Calculated properties

crystal & symmetry & case & method & remark & result \\
\hline
AlRhHf & Pnma, No. 62 & - & DFT (PBEsol) & - & cell volume per atom 16.6 Å³ per atom \\
MnYSiN (100) surface & P4/nmm, No. 129 & 3.6 Å film & DFT (r2SCAN) & doubtful & workfunction 3.50 eV \\
CoGeTe & Pbca, No. 61 & V_Ge⁰, 24-atom cell & DFT (PBEsol) & doubtful: the moment doesn't fit the electron count, so bands are partly filled on this k-mesh & total magnetization of the cell 1.675 Bohr magnetons; largest atomic spin magnetic moment 0.675 Bohr magnetons \\
blue gold (In₂Au) & - & Ag_In, 1 in 16 & PET-OMAD-S (machine-learned potential) & - & ΔE_sub 0.47 eV \\
In₅Cl₃I₂ (010) surface & C2/m, No. 12 & 7.2 Å film & DFT (PBEsol) & doubtful: the cell's symmetry or starting geometry may have kept it from a lower structure & ionization potential (IP) 5.12 eV \\
InAlMgTe₄ & Ama2, No. 40 & - & DFT (r2SCAN) & - & cell volume per atom 34.4 Å³ per atom \\
GaFe₈ & Immm, No. 71 & - & hybrid DFT (HSE06) & - & calculated band-gap energy 0.00 eV \\
Ca₅SrO₆ & C2/m, No. 12 & - & DFT (PBEsol) & - & calculated band-gap energy 3.43 eV \\
VW₃Se₈ & P6̄m2, No. 187 & - & PBEsol+DMFT & - & maximum long-time d-shell magnetic moment in the paramagnetic phase 0.611 Bohr magnetons; largest equal-time local magnetic moment of any d shell 1.898 Bohr magnetons \\
Cu₄Sb₄Se₃STe₄ & Pm, No. 6 & - & HSE06+D3(BJ) & - & calculated band-gap energy 0.84 eV \\
GeBiTe₃ & P2₁/m, No. 11 & Si_Bi, 12.5% Si & optB88-vdW & - & electronic density of states near the Fermi level (within about 0.4 eV) 0.605 states/eV per atom \\
Al₇Ni₄Pt₃ & P4/mmm, No. 123 & Ga_Al (site 4 of 4), 14.3% Ga & PBEsol+DMFT & - & maximum long-time d-shell magnetic moment in the paramagnetic phase 0.043 Bohr magnetons; largest equal-time local magnetic moment of any d shell 0.931 Bohr magnetons \\
ScAlN2 & Pmc21 & neutral Al interstitial, 32-atom cell, from the pure elements & PET-OMat-S (machine-learned potential) & doubtful: it relaxed to a cell whose proportions differ from the given one's by over 8% & formation energy 4.55 eV \\
CuLaO₂ & P6₃/mmc, No. 194 & Co_Cu, 1 in 8 & DFT (r2SCAN) & - & total magnetization of the cell 2 Bohr magnetons; largest atomic spin magnetic moment 1.937 Bohr magnetons \\
C₃N & Cmmm, No. 65 & S_N, 25% S & rVV10 & - & total magnetization of the cell 0.940 Bohr magnetons; largest atomic spin magnetic moment 0.341 Bohr magnetons \\
Ag₂MgBa₃ & P4/mmm, No. 123 & - & r2SCAN+SOC & doubtful: it includes the strain energy of another functional's geometry & formation energy -0.16 eV per atom \\